Calculated properties

Compound  System  Method  Remark  Initial-state In 1s binding-energy shift (relative to its element's mean in the defect-free film) [eV]  Initial-state In 1s binding-energy shift (relative to the same atom without the defect) [eV]
low-density amorphous InGaZnO4 (5.24 g/cm³)  In atom (bonded to 4 O and 1 H; to 5 O without the defect; 1.78 Å from the defect) at an O vacancy holding one H (charge -1; as H on metal; the missing O was bonded to 1 Ga and 2 Zn; nearest metals Zn at 1.3 Å, Zn at 1.6 Å, Ga at 1.7 Å, In at 3.1 Å and Zn at 3.5 Å)  r²SCAN  not checked against measurements; a learned potential made the glass; metals trap two of the electrons, and in HSE06 such forms are almost never as stable as charge +1; without the cell's charged background, about 0.2 eV higher per unit of positive charge; with the core hole its sign may differ  -0.20  -0.24